We ran DFT (r2SCAN) on GdCdGa [P-62m] and found that its shear modulus of elasticity is 50 GPa and its Young's modulus E is 123 GPa.